Computed values

r2SCAN gives AgCuSc2Se4 in Cm a lowest ω_opt(Γ) (< 0 if imaginary) of 52.73 1/cm.
PBEsol predicts that Zn3PdRh2 in P4/mmm (under 8 GPa) has a lowest ω_opt(Γ) (< 0 if imaginary) of 117.0 1/cm.
r²SCAN+D3(BJ)-ATM gives AlSr2AsO6 in Fm-3m ([111] axis strained uniaxially by +1%) a lowest ω_opt(Γ) (< 0 if imaginary) of 125.4 1/cm, a mean clamped-ion dielectric constant of 3.804, a n_avg (long-wavelength limit, mean over directions) of 1.950 and an optical birefringence (extraordinary minus ordinary) of 0.004.
vdW-DF-cx gives CsBrI2 in R-3m a lowest ω_opt(Γ) (< 0 if imaginary) of 56.26 1/cm.